| Crystal | Space group | Functional | Remark | ΔE_mix vs. F-43m ZnS and F-43m MgS [meV atom⁻¹] |
|---|---|---|---|---|
| ordered Mg0.25Zn0.75S | P-43m | MACE-MPA-0 (machine-learned potential) | - | 8.825 |
| MgZnS2 | P-4m2 | HSE | doubtful: it includes the strain energy of another functional's geometry | 9.911 |